Calculated properties

Compound, Case, Theory, Remark, Core-level Si 2p binding-energy shift (relative to the mean line inside the Si without the defect) [eV]
SiO2/Si(001) interface, Si atom (bonded to 3 O at 1.62 to 1.63 Å and 1 Si at 2.40 Å; 1.3 Å from the defect's centre; 2.4 Å into the amorphous SiO2 from the interface) at an O vacancy (charge 0; 1.4 Å into the amorphous SiO2 from the interface) in a stack, HSE06 ΔSCF, atoms' shifts narrowly missed their lab check; one small model of the interface; the frozen core made Si's shifts 12% too large in test molecules; includes this model's interface dipole, 2.92